Computed values

- Cu₁₆Si₈OSe₁₆S₇ (Pm, #6): r2SCANh volume 19.5 Å³ per atom
- ordered Hg₀.₂₅Cd₀.₇₅Te (I4̄2m, #121), (1 1 0) surface plane: r2SCAN+rVV10 surface energy 0.34 J/m²
- Ba₅SrLa₂Fe₄O₁₅ (Cc, #9): r2SCAN+U density 5.88 g/cm³, energy above competing phases -13 meV/atom
- Ca₂In₂S₅ (P3̄m1, #164): rev-vdW-DF2 formation energy -1.33 eV per atom
- pyrochlore yttrium dititanate (Fd3̄m, #227), (1 0 0) surface plane: r²SCAN surface energy 1.76 J/m²
- LiPdAl₂ (Fm3̄m, #225), (1 1 1) surface plane: GGA-PBEsol work function 3.39 eV
- Sc₂OsPb (P4/mmm, #123): r²SCAN magnetic moment 0.00 μB per atom
- Ba₂Ru₃O₈ (C2/m, #12): r²SCAN shear modulus 31 GPa, Young's modulus 86 GPa
- Ag2HgSiSe3S (Cm): r²SCAN magnetic moment 0.00 μB per atom
- Zr₂InC MAX phase (P6₃/mmc, #194), non-spin-polarized: r²SCAN volume 18.4 Å³ per atom
- Hf₃NbO (Pm3̄m, #221), (1 0 0) surface plane: r2SCAN+rVV10 surface energy 2.11 J/m²
- Zn₃Mn₉O₁₆ (P4̄m2, #115), (0 0 1) surface plane: r²SCAN (remark: may be polar) surface energy 1.09 J/m²
- 1T-VSe2 (P-3m1): r2SCAN+rVV10 exfoliation energy 22.9 meV/Å², exfoliation energy without the dispersion term 5.2 meV/Å²
- beta-InGaO₃: a fit to the RPA's screening (on r2SCAN's bands) inverse range of the screening 1.41 Å⁻¹
- Mg₆TiO₈ (Fm3̄m, #225): TASK calculated excess of the least direct gap over the band gap in TASK 0.04 eV
- Zr5Pb3Sn (P63/mcm), (10-10) surface: RPBE (remark: on (10−10), next to Zr) energy of H2's fragments side by side in RPBE -1.11 eV
- Ti2Si (I4/mcm): GGA-PBEsol density 4.53 g/cm³, energy above competing phases 8 meV/atom, states at Fermi level 0.47 per eV per atom
- CrCo (P4/mmm, #123): r²SCAN density 7.76 g/cm³, energy above competing phases 221 meV/atom, states at Fermi level 0.86 per eV per atom
- zinc-blende GeSi (F-43m), (110) surface: band alignment (HSE06, as a correction to r2SCAN+rVV10) margin for making hydrogen at pH 7 by HSE06 -0.01 eV, margin for making oxygen at pH 7 by HSE06 -0.13 eV, limiting margin for splitting neutral water by HSE06 at the most stable face -0.13 eV
- CsRb₂SiF₇ (P4/mbm, #127): r²SCAN formation energy -3.33 eV per atom
- FeCoB (Fmmm, #69), (0 2 1) surface plane: r²SCAN surface energy 2.83 J/m²
- LiAgGa₂S₄ (I4̄, #82): HSE volume 20.9 Å³ per atom
- Na₂GeTeO₆ (P3̄1c, #163), (101̄0) surface plane: r2SCAN+rVV10 semilocal ionisation energy 7.07 eV, semilocal electron affinity 3.05 eV
- K2SnS2 (P21/c): r2SCAN+rVV10 shear modulus 9 GPa, Young's modulus 24 GPa